Simulation summary

Within r2SCAN+D3(BJ)-ATM, Ta9MoNb2C6 in P3m1 (far pair) (remark: doubtful: the reference from which the result counts may be unsound) is found to have an interaction energy of the pair (negative for attraction) of 0.030 eV.
Ta7Nb7V7C12P2 in P1 (dopants close together) was studied in PBEsol (remark: doubtful: the reference from which the result counts may be unsound), where its interaction energy of the pair (negative for attraction) equals -1.145 eV.
La3Ni3Au3Sn5Sb in P1 (close pair) was studied in r2SCAN+SOC (remark: doubtful: it includes the strain energy of another functional's geometry), where its interaction energy of the pair (negative for attraction) equals -0.001 eV.
W9Tl2Si16 in P1 (far pair) was studied in SCAN+rVV10 (remark: doubtful: it includes the strain energy of another functional's geometry), where its interaction energy of the pair (negative for attraction) equals -0.379 eV.